First-principles data

Formula; Symmetry; Method; Result
As3S4Cl; Pmn21; r2SCAN; bulk modulus K 10 GPa
NaLi₂Hg₂Zn₇In₃S₁₅; Cm, no. 8; r2SCAN; "crystal density 4.66 g/cm^3; cohesive energy 3.13 eV atom⁻¹"
Cu₄Al₄Si₇Se₁₀S₈; P1, no. 1; the study of doping limits (r²SCAN, against HSE06's band edges); "p-type doping limit above the VBM 0.58 eV; n-type dopability limit below the conduction-band minimum (CBM) 0.59 eV; min(n-type doping limit below CBM, p-type doping limit above VBM) 0.58 eV"
Ti₄V₂O₁₃; C2/m, no. 12; HSE06; calculated energy gap 3.3 eV